First-principles data

1. C16H10ZnN4O2 [P-1, #2], -1.2% strain applied along the [100] axis: rVV10 (remark: doubtful: the cell isn't fully relaxed) theoretical band gap 2.37 eV